Formula  Space group  Case  Functional  Remark  Result
polar orthorhombic (Pca21) ZrO2 with uncompensated vacancies on 1.56% of the O sites  -  (111) film at +2% biaxial strain, Zr32O63 cell, uniform polarization reversal with oxygen crossing the cation planes, through Pbcm  r2SCAN+rVV10  not checked against measurements  switching barrier Eb 143.5 meV per formula unit; energy difference between the reversed and initial states at fixed dopant positions -0.3 meV per formula unit; ½ΔP on switching, c-axis component 69.8 μC cm⁻²; out-of-plane spontaneous polarization 39.8 μC cm⁻²
an O vacancy with added N near the interface of amorphous HfO2 on amorphous InGaZn4O7  -  1.8 Å into the amorphous InGaZn4O7 from interface 1  HISS  one site in one model; the defect moves or rebonds away from this site; includes a wider rearrangement of the stack; the same calculation in HSE06 missed its lab check  (+5/+4) charge transition level above the VBM of amorphous InGaZn4O7 1.53 eV
A-type lanthanum sesquioxide  -  Br in an interstitial position, most stable configuration on the diffusion path  PBEsol  not checked against measurements  lowest eigenvalue of the elastic dipole tensor in charge state -1, with the Fermi level at the VBM (positive for lattice expansion) 25.4 eV; intermediate principal value of the elastic dipole tensor (positive = expansive) for charge state -1, Fermi level at the VBM 26.8 eV; highest elastic dipole principal value for the defect with charge -1, Fermi level at the top of the valence band (expansion positive) 33.0 eV
the reaction Ru(dmbd)(CO)3(g) + AlH(CH3)2(g) → RuAl(s) + 25/14 CHCCCH(g) + 3 CO(g) + 5 H2(g) + 6/7 CH4(g)  -  dmbd: 2,3-dimethylbutadiene  RPBE//rev-vdW-DF2  this method missed its lab check, putting depositions too far uphill  reaction energy (electronic) 8.97 eV; reaction free energy at 200 °C with each gas at 1 bar 2.35 eV; reaction free energy at 300 °C with each gas at 1 bar 1.21 eV; reaction free energy at 400 °C with each gas at 1 bar 0.07 eV
F-43m phase of BAs with Ge-for-As substitution at 6.25% of the As positions (doping level 2.3×10²¹ cm⁻³)  -  neutral dopants arranged periodically, fixed undoped r2SCAN cell, without spin-orbit interaction  LAK on r2SCAN geometries  the same calculation in HSE06 missed its lab check  plasma effective mass of holes (undoped host, rigid bands, same carrier density) 0.388 m0; unscreened ħω_p (undoped host, rigid bands, same hole concentration) 2.85 eV
amorphous Ga-Zn mixed oxide with a molar Ga-to-Zn ratio of 5:1  -  O atom (bonded to 3 Ga at 1.84 to 1.93 Å) (the higher in coupling of 2 such), defect-free, melt-quenched sample 3  LAK on r2SCAN geometries  such values missed their lab check; a learned potential made the glass  ¹⁷O C_Q 5.60 MHz
CaTiO3 (perovskite, 8 f.u.) with 1 Sc-for-Ti and 1 Ta-for-Ti substitutions  -  most favorable arrangement found, cell and ions relaxed, space group P1, referred to pseudo-cubic axes a ≤ b ≤ c  PBEsol  not checked against measurements; functionals disagree on how polar it is; includes local shifts around the defects  avg. Ti polar shift ∥ a 0.024 angstrom; average Ti polar off-centering along b 0.038 angstrom
α-cristobalite SiO2(101) with a single-silanol density of 4.9 nm⁻²  -  gain peak (mostly the antisymmetric N-C stretch of CH3 bonded to N; the lower in wavenumber of 2 such) in the infrared difference spectrum (after less before, reacting groups only, field normal to the surface, 20 cm-1 line width) of the step O-H* + HfCp(NMe2)3 → O-Hf(NMe2)3* + CpH, 1.6 nm² supercell  r2SCAN+rVV10  such values missed their lab check in r2SCAN+rVV10; the product may have lower forms  wave number (harmonic) 1123 cm^-1
amorphous 2:3:1 indium-gallium-zinc oxide  -  O atom (neighbours Ga at 1.86 Å (which has 4 O), In at 2.04 Å (5 O), In at 2.31 Å (5 O); 1.98 Å from the defect) at an O vacancy (charge +2; the missing O was bonded to 1 In and 2 Ga; nearest metals Ga at 2.2 Å, In at 2.2 Å, Ga at 2.8 Å, Zn at 3.0 Å and In at 3.1 Å), broadened by 1 eV, energy scale aligned to the experimental peak of ZnO  r2SCAN with a full core hole  such values missed their lab check; a learned potential made the glass  O K-edge XAS peak position (5th of 5 peaks) 544.8 eV
gaseous IrCp(vtms)  -  name: (cyclopentadienyl)(vinyltrimethylsilane)iridium  binary-encounter-Bethe (BEB) theory on Hartree-Fock orbitals with an ωB97M-V threshold  not checked against measurements  electron-impact total ionization cross section (TICS) at 8 eV 0.474 Å²; electron-impact total ionization cross section (TICS) at 10 eV 1.21 Å²; electron-impact total ionization cross section (TICS) at 12 eV 2.88 Å²; electron-impact total ionization cross section (TICS) at 15 eV 6.25 Å²; electron-impact total ionization cross section (TICS) at 20 eV 13.6 Å²; electron-impact total ionization cross section (TICS) at 30 eV 24.1 Å²
aqueous [Au(C2H2N3)2]⁻  -  linear, singlet, ligand bound by 2 ring N; ligand, in any protonation state: 1,2,4-triazole  ωB97M-V/SMD//B3LYP-D4 with 12 explicit outer waters  -  combined IAO charge of all outer-sphere H2O molecules -0.45 e
*MoCl4 → *MoCl3 + *Cl on Mo(110) predosed with aluminum to 14.3 atoms nm⁻²  -  1.12 nm² surface supercell  harmonic transition-state theory on optB88-vdW//rev-vdW-DF2  the same calculation in rev-vdW-DF2 missed its lab check on clean surfaces' barriers; may be too fast, as any rise to the separated fragments isn't counted; further bonds break past the saddle  log10 of the reactive uptake coefficient per gas-surface collision at T = 300 °C 0.0
a Ga dangling bond (backed by three N) with added SH near the interface of Al2O3 on Al0.25Ga0.75N(0001)  -  0.8 Å into the Al0.25Ga0.75N from interface 1, the Ga face, (0001), of Al0.25Ga0.75N against Al2O3  HSE06  one site in one model; the passivant also bonds to other atoms; the passivant doesn't stay bonded at the defect; the defect moves or rebonds away from this site; its depth differs with its charge; this method missed its lab check  A_iso(33S) of the atom with the highest spin population, q = +1 32.7 MHz
monoclinic zirconium(IV) oxide  -  pair made of a substitutional Hf impurity at the Zr site and H in an interstitial position, charge state +1  r²SCAN  such values missed their lab check  ΔEB(O 1s) w.r.t. perfect bulk (initial-state approx., 1 atom, 3.0 Å from defect center) 0.21 eV; oxygen 1s initial-state core-level shift (CLS) in binding energy with respect to the pristine crystal, for the one atom with the lower value among 2 inequivalent types 3.1 Å from the center of the defect 0.14 eV; initial-state ΔEB(O 1s) w.r.t. perfect crystal (one atom at r = 3.1 Å from defect center, higher-valued of 2 site types at this r) 0.28 eV; ΔEB(O 1s) w.r.t. perfect bulk (initial-state approx., 1 atom, 3.5 Å from defect center) 0.16 eV; initial-state EB(defective) − EB(pristine) for O 1s, averaged over 2 atoms 3.6 Å from the defect center 0.23 eV; ΔEB(O 1s) w.r.t. perfect bulk (initial-state approx., 1 atom, 4.5 Å from defect center) 0.25 eV
boundary diffusion of the substitutional-Co/Ni-site-vacancy pair along the Σ3 (111) symmetric tilt boundary with [1-10] tilt axis in CsCl-type NiAl  -  -  PBEsol  not checked against measurements; a lower path may exist  [1-10] migration barrier 2.83 eV; [11-2] migration barrier 2.83 eV; minimum migration barrier over directions, relative to the bulk value -0.28 eV; migration barrier in the easiest direction minus the bulk's, plus the segregation energy -0.45 eV
N_Si + H near the Si3N4/Si(001) interface  -  2.1 Å deep in Si, measured from interface 1  r²SCAN  one site in one model; includes a wider rearrangement of the stack; not checked against measurements  binding energy with respect to atomic H (positive = exothermic binding), q = +1 → +1 2.25 eV; binding energy with respect to atomic H (positive = exothermic binding), q = 0 → 0 3.49 eV; binding energy with respect to atomic H (positive = exothermic binding), q = -2 → -2 2.22 eV; binding energy relative to an isolated H atom with the Fermi level at the Si valence band maximum (positive = bound) 3.20 eV; binding energy Eb with respect to a free H atom (EF at Si mid-gap, Eb > 0 if bound) 3.49 eV; energy required to remove H as a free atom with EF at the bottom of the Si conduction band 3.42 eV
elementary step MoP(PF3)3* → Mo(PF3)3* + P* on β-Mo2N(001) (Mo/N termination)  -  -  harmonic transition-state theory on RPBE//rev-vdW-DF2  the program warned about an electronic state; no saddle was found on the path  log10 of the rate constant of the forward reaction in s⁻¹ at 200 °C 7.6; log10 of the rate constant of the forward reaction in s⁻¹ at 300 °C 8.4; log10 of the rate constant of the forward reaction in s⁻¹ at 400 °C 9.0; log₁₀(k_−1/s⁻¹), reverse step, per site with θ = 1 for each reacting adsorbate, T = 300 °C 9.1
Al(C2H5)2(dmap) adsorbed on Al-terminated Ni2Al3(10-11)  -  dmap: 1-dimethylamino-2-propoxide  optB88-vdW//rev-vdW-DF2  the same calculation in rev-vdW-DF2 missed its lab check on binding energies  adsorption Gibbs free energy ΔG_ads(T, p) at T = 200 °C and p = 10 Pa, harmonic approximation -0.62 eV; adsorption Gibbs free energy ΔG_ads(T, p) at T = 300 °C and p = 10 Pa, harmonic approximation -0.33 eV; adsorption Gibbs free energy ΔG_ads(T, p) at T = 400 °C and p = 10 Pa, harmonic approximation -0.04 eV
HfZrO4  Pc  Co on Hf's site, polar orthorhombic phase, Hf and Zr in alternate (001) planes, charge -3, spin 1, about C1 symmetry, nucleus: Zr with 7 O at 1.97 to 2.29 Å, 3.15 Å from the atom with the most spin  HSE06  hardly checked against measurements for such a metal; the isotropic part is numerically unsure by about 3 MHz; the isotropic part lacks core polarization  isotropic hyperfine parameter a for zirconium-91 -1.91 MHz
Cl in-diffusion at Si-terminated TaSi2(10-12)  -  1.0 Cl/nm², most stable surface site → most stable subsurface site within the top 2.15 Å  BEEF-vdW on rescaled rev-vdW-DF2 geometries  not checked against measurements; a host atom moved far off its site; the saddle leads to a state with a displaced host atom  overall ΔE‡ (no ZPE correction) 7.07 eV
C  Fd-3m  Be on C's site next to a vacancy of C, charge -2, spin 1, about C3v symmetry, nucleus: C with 3 C at 1.51 to 1.52 Å, with the most spin, mean of 3 alike  r2SCAN on HSE06 geometries  in a test radical the isotropic part was over 25% off the all-electron value  isotropic ¹³C hyperfine coupling constant 140 MHz; dipolar part of the ¹³C hyperfine interaction, (A∥ − A_iso)/2 26.7 MHz
intermediate IM2 in the attack of H3PO4 on Si(OH)F2-OSiH3 (a molecular model of SiO2) leading to Si–O cleavage in water  -  4 further explicit waters, etchant at 1 mol/L, associative path; at this point: adduct  ωB97M-V/SMD//B3LYP-D4  -  WBI of the Si–O bond to the leaving group 0.42; q_IAO(central Si) 1.98 e; leaving O atom charge (IAO) -0.85 e
chlorinated α-Al2O3(0001) with surface densities of 5.1 nm⁻² terminal Cl and 5.1 nm⁻² bridging OH  -  reaction O-H* + InMe3 → O-InMe2* + CH4 (first ligand exchange), 1.37 nm² surface cell  HSE06-D3(BJ)//r2SCAN+rVV10  -  computed thin-slab band gap with surface states for the starting surface 6.88 eV; highest occupied level of the slab relative to the vacuum level before the reaction -9.46 eV; E_LUMO of the slab vs. vacuum (before the step) -2.58 eV; computed band gap of the thin slab after the reaction step (surface states included, any gas-phase product removed) 5.50 eV; highest occupied level of the slab relative to the vacuum level after the reaction and removal of any gaseous product -8.33 eV; energy of the slab's lowest unoccupied state relative to the vacuum level after reaction and removal of any gas-phase product -2.82 eV
the reaction BHOC(CH3)(CHC(CH3)(O))* → BOC(CH3)(CHC(CH3)(O))* + H* on Rh(100)  -  -  harmonic transition-state theory on rev-vdW-DF2  this method missed its lab check on barriers  log₁₀(k_−1/s⁻¹), reverse step, per site with θ = 1 for each reacting adsorbate, T = 300 °C 5.1